First-principles data

transition-state theory on PBEsol gives a single Ir adatom at a type-A step edge (square microfacet) of Pt(111) (remark: the same calculation in r2SCAN+rVV10 missed its lab check on barriers; functionals disagree on its spin; the prefactor is assumed, and may be tenfold off) a rate per path of descending the step by exchange (25 °C) of 6e+10 s⁻¹ and a rate per path of descending the step by exchange (100 °C) of 1.3e+11 s⁻¹.

r2SCAN+rVV10 gives a surface O atom (bonded to 2 Hf, and to Si of the adsorbate; 2.8 Å below the adsorbate-free surface's top heavy atom) beside intact adsorbed SiF4 on amorphous HfO2 with 6.7 F per nm² (coverage 0.84 per nm²) (remark: one small patch, and a learned potential made the glass; the surface is metastable, as it has a lower form; a bond of the surface opens) a bond length O-Hf of 2.38 Å and a bond length O-Si (to the adsorbate) of 1.64 Å.

DFT-r2SCAN gives oxygen replacing phosphorus in InP (charge 0, Td symmetry, local vibrational mode: the only one, 3-fold degenerate, in a phonon gap) (remark: its lab check passed, but had no case like this; may depend on the cell's size and k-points) a harmonic wavenumber of 246 cm-1 and a harmonic wavenumber (¹⁸O in place of ¹⁶O at the defect's O) of 233 cm-1.

rev-vdW-DF2 gives Zr(CH3NCH2)(N(CH3)2) adsorbed on Al-terminated D023-ZrAl3(110) a shortest bond from adsorbate Zr to surface Al of 2.70 Å, a shortest bond from adsorbate Zr to surface Zr of 3.63 Å, a shortest bond from adsorbate C to surface Al of 2.21 Å, a shortest bond from adsorbate N to surface Al of 1.95 Å, a longest Zr-C bond length within the adsorbate of 2.72 Å and a longest Zr-N bond length within the adsorbate of 2.22 Å.

HSE06 ΔSCF on r2SCAN geometries gives interstitial iridium in 4H-SiC [#186] (4H polytype, charge +3, atom: Ir with 6 C at 2.18 to 2.21 Å and 6 Si at 2.20 to 2.69 Å, part of the defect) (remark: such values missed their lab check, which had only other elements; the frozen core may make Ir's shifts too large) a core-level Ir 4f binding-energy shift (relative to Ir on Si's site at charge +1) of 1.65 eV.

LAK on r2SCAN geometries gives an O atom (bonded to 3 In and 1 Zn; 2.78 Å from the defect) at an O vacancy with one H 3.3 Å away (charge -1; as H on metal; the missing O was bonded to 3 In and 1 Zn; the metals nearest to the vacant site are In at 1.8 Å, In at 1.9 Å, In at 2.0 Å, In at 3.4 Å and In at 3.5 Å) in amorphous In-Zn oxide (In:Zn = 2:1) (remark: such values missed their lab check; a learned potential made the glass; metals trap two of the electrons, and in HSE06 such forms are almost never as stable as charge +1) a quadrupole coupling C_Q of ¹⁷O of 1.31 MHz.

DD-RSH-CAM gives carbon replacing oxygen in zircon (ZrSiO4) (remark: this charge state isn't settled) a distance from the C atom to its nearest neighbour, O (charge +6) of 1.21 Å, a displacement of the C atom from the lattice site (charge +6) of 1.97 Å, a distance from the C atom to its nearest neighbour, O (charge +4) of 1.12 Å, a displacement of the C atom from the lattice site (charge +4) of 1.04 Å, a distance from the C atom to its nearest neighbour, Si (charge 0) of 1.80 Å and a displacement of the C atom from the lattice site (charge 0) of 0.19 Å.

HISS gives an added Cl atom at a regular Si-Si bond near the Si4O5N2/Si(001) interface (1.0 Å on the silicon side of interface no. 1) (remark: one site in one model; not checked against measurements) a passivation reaction energy (negative if exothermic) exchanging atoms with Cl2 molecules (Fermi level at mid-gap of Si) of -0.72 eV and a passivation reaction energy (negative if exothermic) from HCl, releasing 1/2 H2 (Fermi level at mid-gap of Si) of 0.30 eV.

PBEsol on HSE06 geometries predicts that an O vacancy with added 2 H (charge +2; 0.4 Å into the amorphous In3GaZn2O8 from the interface; nearest its centre are H at 1.3 Å, O at 1.8 Å and Ga at 1.9 Å) in a stack of amorphous HfO2 on an amorphous In3GaZn2O8 substrate (remark: atoms' shifts narrowly missed their lab check; one small model of the interface) has an initial-state O 1s binding-energy shift caused by the defect (one atom 3.0 Å from the defect's centre) of 0.37 eV, an initial-state Hf 4f binding-energy shift caused by the defect (one atom 3.1 Å from the defect's centre) of 0.47 eV, an initial-state O 1s binding-energy shift caused by the defect (one atom 3.1 Å from the defect's centre) of 0.42 eV, an initial-state In 3d binding-energy shift caused by the defect (one atom 3.2 Å from the defect's centre) of 0.40 eV, an initial-state O 1s binding-energy shift caused by the defect (one atom 3.3 Å from the defect's centre) of 1.50 eV and an initial-state O 1s binding-energy shift caused by the defect (one atom 3.5 Å from the defect's centre) of 0.41 eV.

DFT-r2SCAN gives an O atom (bonded to 1 In and 2 Ga; 2.80 Å from the defect) at an O vacancy holding one H (charge +1; as H on metal; the missing O was bonded to 1 In and 2 Ga; nearest metals Ga at 1.7 Å, In at 2.2 Å, Ga at 2.8 Å, Ga at 3.0 Å and Ga at 3.3 Å) in amorphous In-Ga oxide (In:Ga = 1:5) (remark: not checked against measurements; a learned potential made the glass; includes a lasting rearrangement of the glass; without the cell's charged background, about 0.2 eV higher per unit of positive charge; with the core hole its sign may differ) an initial-state O 1s binding-energy shift (relative to its element's mean in the defect-free film) of -0.34 eV and an initial-state O 1s binding-energy shift (relative to the same atom without the defect) of 0.22 eV.

r2SCAN with semicore states predicts that a Zn atom (bonded to 4 O at 1.91 to 2.07 Å) in Ga-Zn-O in the amorphous phase (Ga:Zn at. ratio 2:1) (defect-free, melt-quenched sample 8) (remark: such values missed their lab check; a learned potential made the glass) has a quadrupole coupling C_Q of ⁶⁷Zn of -14.8 MHz.

PBE0-D3(BJ)/SMD//B3LYP-D4 predicts that the attack of OH⁻, accompanied by N(CH3)4⁺, that cleaves the Si–O bond of Si(OH)F2-OSi(OH)3 (a molecular model of SiO2) in water (3 additional explicit water molecules, 1 M preassociated etchant, associative pathway) (remark: this method missed its lab check) has a Gibbs energy barrier at 25 °C (largest rise from the reactants or any minimum reached first) of 67.0 kJ/mol and a log10 of the Eyring rate per bond in s⁻¹ (25 °C, 1 mol/L of preassociated etchant) of 1.1.